First-principles data

r2SCAN + 3- and 4-phonon and isotope scattering run on cubic GaP (remark: not checked against measurements) finished: ⟨τ_ph⁻¹⟩ (0.5 THz, 300 K) = 0.75 ns⁻¹, ⟨τ_ph⁻¹⟩ (1 THz, 300 K) = 6.1 ns⁻¹, ⟨τ_ph⁻¹⟩ (1.5 THz, 300 K) = 3.7 ns⁻¹, ⟨τ_ph⁻¹⟩ (2 THz, 300 K) = 3.9 ns⁻¹, ⟨τ_ph⁻¹⟩ (3 THz, 300 K) = 28 ns⁻¹
PBEsol (partly with r2SCAN force constants) + 3- and 4-phonon and isotope scattering run on cubic diamond (C) (remark: not checked against measurements) finished: ⟨τ_ph⁻¹⟩ (4 THz, 300 K) = 4.2 ns⁻¹, ⟨τ_ph⁻¹⟩ (6 THz, 300 K) = 8.3 ns⁻¹, ⟨τ_ph⁻¹⟩ (8 THz, 300 K) = 13 ns⁻¹, ⟨τ_ph⁻¹⟩ (12 THz, 300 K) = 19 ns⁻¹, ⟨τ_ph⁻¹⟩ (16 THz, 300 K) = 22 ns⁻¹, ⟨τ_ph⁻¹⟩ (24 THz, 300 K) = 42 ns⁻¹
r2SCAN + 3- and 4-phonon and isotope scattering run on cassiterite (SnO₂) (remark: not checked against measurements) finished: ⟨τ_ph⁻¹⟩ (1.5 THz, 300 K) = 15 ns⁻¹, ⟨τ_ph⁻¹⟩ (2 THz, 300 K) = 26 ns⁻¹, ⟨τ_ph⁻¹⟩ (3 THz, 300 K) = 52 ns⁻¹, ⟨τ_ph⁻¹⟩ (4 THz, 300 K) = 90 ns⁻¹, ⟨τ_ph⁻¹⟩ (6 THz, 300 K) = 170 ns⁻¹, ⟨τ_ph⁻¹⟩ (8 THz, 300 K) = 230 ns⁻¹